Ba2LiAg3InGe3 (#115) | PET-OMat-S (machine-learned potential) | elastic constant C44 24.16 GPa | highest Γ-point phonon frequency of the simulation cell 300.0 cm^-1 | mixing energy relative to Ba2LiAg3In4 and Ba2LiAg3Ge4 in the P-4m2 structure -9.175 meV per atom | Poisson's ratio (Hill) 0.325 | longitudinal wave velocity of the polycrystalline aggregate 3.358 km s⁻¹ | transverse wave speed cT in a polycrystalline solid 1.710 km s⁻¹